Simulation summary

Task: estimate the r2SCAN+rVV10 result for Rb2MgPu2S6 (C2/m).
Answer: mean Bader atomic volume of rubidium 28.3 Å3, mean Bader atomic volume of magnesium 6.1 Å3, mean Bader atomic volume of plutonium 18.7 Å3 and mean Bader atomic volume of sulfur 33.0 Å3

Q: What does r²SCAN give for tetragonal TaMnIrZn (I-4m2, #119)?
A: The Fermi-level density of states g(E_F) in the presence of SOC is 0.11 per eV per atom and the E_coh (SOC) is 5.01 eV atom⁻¹.

Task: estimate the r²SCAN result for BaGeO3 (P212121).
Answer: electron effective mass for density of states calculations 0.43 mₑ, effective density of states in the conduction band at 300 K 7.1e+18 per cm³, energy difference between the first and second conduction bands 0.91 eV, hole mass 6.1 mₑ, valence-band density-of-states effective mass 11 mₑ and effective density of states for holes at T = 300 K 9.1e+20 per cm³

Q: What does r²SCAN give for Sr2Zn5In (Cmcm)?
A: The unscreened Drude plasma energy is 3.64 eV, the smallest principal Drude plasma energy ħω_p is 2.68 eV, the energy of the lowest plasmon mode is 11.08 eV, the localized surface plasmon resonance quality factor −ε_1/ε_2 at 633 nm is 0.56, the fraction of incident sunlight absorbed by an opaque specimen is 32 % and the light transmittance τ_v of a 10 nm layer is 31 %.

Q: What does r²SCAN give for trigonal Ca3Pt2 (P-3m1, #164)?
A: The 5d-projected electron count per Pt site in the occupied bands is 9.5 and the DOS-weighted average of E − E_F over occupied Pt 5d states is -2.84 eV.

Task: estimate the HSE06 result for K2UTiO6 (Fm-3m).
Answer: calculated minimum vertical gap between the valence and conduction bands 3.62 eV, calculated E_gap with SO coupling 3.24 eV and calculated minimum direct band gap with spin-orbit coupling 3.38 eV

Q: What does r²SCAN give for orthorhombic Sc3Au (Immm, #71)?
A: The CIELAB lightness L* is 76, the redness (a*) is -3, the CIE 1976 b* coordinate is 7 and the CIELAB chroma C* is 7.

Task: estimate the r2SCAN+rVV10 result for rhombohedral Rb3Ce3GeS8 (R-3m, #166).
Answer: g(E_F) 0.92 per eV per atom

Q: What does r²SCAN give for GdRh2 (Fd-3m)?
A: The logarithmic volume derivative of the magnetic moment is 0.14 and the bulk modulus (K) is 163 GPa.

Q: What does r²SCAN give for cubic Hf3TiC4 (Pm-3m, #221)?
A: The Drude plasma energy ħΩ_p is 3.37 eV, the root-mean-square Fermi velocity is 6.67 ×10⁵ m/s and the ρ_0 × λ is 30.7 ×10⁻¹⁶ Ω m².

Q: What does r²SCAN give for orthorhombic TaPdAu (Imm2, #44)?
A: The first-neighbor distance r(Pd–Au) is 2.81 Å and the first-neighbor distance r(Ta–Au) is 2.81 Å.

Task: estimate the r²SCAN result for monoclinic Cu3B2P2O9(HPO4)(OH)2 (Cc, #9).
Answer: μ_0M_s 0.047 T

Q: What does r²SCAN give for orthorhombic HoOsB4 (Pbam, #55)?
A: The CIELAB lightness L* is 69, the redness (a*) is 1, the CIE 1976 b* coordinate is -2 and the CIELAB chroma C* is 2.

Task: estimate the r²SCAN result for tetragonal Nb2CrRu (P4/mmm, #123).
Answer: ρλ along the worst axis 17.7 ×10⁻¹⁶ Ω m²

Q: What does r²SCAN give for tetragonal Fe4Pd15Bi (P4/mmm, #123)?
A: The volume per atom is 15 Å³ per atom.

Task: estimate the r²SCAN result for monoclinic Gd4ZrO4Se4 (C2/m, #12).
Answer: first-neighbor distance r(Zr–O) 2.05 Å, first-neighbor distance r(Gd–O) 2.25 Å, first-neighbor distance r(Zr–Se) 2.72 Å and first-neighbor distance r(Gd–Se) 3.04 Å

Q: What does r²SCAN give for SrLa2P2N6 (P-1)?
A: The electron effective mass m* is 0.64 mₑ.

Task: estimate the r²SCAN result for Y12Ni6Sb (Im-3).
Answer: average Bader charge of Ni -1.91 e and average Bader charge of Sb -2.15 e

Q: What does r²SCAN give for monoclinic Mg2RhGeSi (C2/m, #12)?
A: The g(E_F) is 0.26 per eV per atom.

Q: What does r²SCAN give for ZrIr3Si2 (C2/m)?
A: The Fermi-level density of states g(E_F) in the presence of SOC is 0.46 per eV per atom and the E_coh (SOC) is 6.57 eV atom⁻¹.

Q: What does r²SCAN give for orthorhombic BaPd2Si (Pmmn, #59)?
A: The wavelength at the reflectance minimum is 400 nm and the R_min at the reflectivity dip is 33 %.

Task: estimate the HSE06 result for K3BeCl5 (I4/mcm).
Answer: calculated minimum vertical gap between the valence and conduction bands 6.85 eV and calculated E_gap with SO coupling 6.68 eV

Task: estimate the r²SCAN result for tetragonal CuMg2InS4 (I-42m, #121).
Answer: elastic stiffness constant C11 82.6 GPa, elastic stiffness constant C12 57.8 GPa, elastic stiffness constant C13 56.3 GPa, elastic stiffness constant C33 83.7 GPa, elastic stiffness constant C44 33.5 GPa and elastic stiffness constant C66 35.0 GPa

Q: What does r²SCAN give for orthorhombic Zr6Fe2Zn (Immm, #71)?
A: The mean Bader atomic volume of zirconium is 18.8 Å3, the mean Bader atomic volume of iron is 20.8 Å3 and the mean Bader atomic volume of zinc is 23.4 Å3.

Task: estimate the r2SCAN+rVV10 result for triclinic C14H14Sn (P-1, #2).
Answer: tin electric field gradient (V_zz) 7.90 ×10²¹ V/m² and asymmetry parameter η of the Sn EFG tensor 0.51

Q: What does r2SCAN+rVV10 shifted to the HSE06 gap give for C2O2Cl4 (P21/c)?
A: The n(589 nm) at 15° from c is 1.64, the refractive index at 589 nm for light polarized along b is 1.69 and the n (λ = 589 nm, E at 38° to a) is 1.73.

Q: What does r²SCAN give for rhombohedral Hf3VFe8 (R3m, #160)?
A: The minimum Fe–Fe interatomic distance is 2.44 Å, the first-neighbor distance r(Hf–Fe) is 2.83 Å and the first-neighbor distance r(V–Fe) is 2.86 Å.

Q: What does r2SCAN+U give for cubic BiCu3O4 (Pm-3n, #223)?
A: The CIELAB lightness L* is 55, the redness (a*) is -3, the CIE 1976 b* coordinate is -8 and the CIELAB chroma C* is 8.

Q: What does r2SCAN+U give for triclinic BaNiB2O5 (P1, #1)?
A: The slope of E_g versus pressure is 16.2 meV/GPa, the calculated ∂E_g/∂(ln V) is -0.82 eV, the calculated a_V (lowest direct gap) is -0.78 eV, the logarithmic volume derivative of the magnetic moment is 0.05 and the bulk modulus (K) is 50.6 GPa.

Q: What does r²SCAN give for monoclinic Pd8PtTe2 (C2/m, #12)?
A: The interband ε_2 at 3 eV is 12 and the interband ε_2 at 5 eV is 5.1.

Q: What does r2SCAN+rVV10 shifted to the HSE06 gap give for NaCdAuTe2 (Pccm)?
A: The n_∞ is 2.75, the high-frequency dielectric constant is 7.55, the refractive index n (λ = 589 nm) is 3.12, the long-wavelength Δn is 0.373, the birefringence (λ = 589 nm) is 0.558 and the photon energy hν at the 1 per micron onset of direct absorption is 2.47 eV.

Task: estimate the HSE06 result for monoclinic KMoO(P2O7) (P21/c, #14).
Answer: calculated band-gap energy 3.2 eV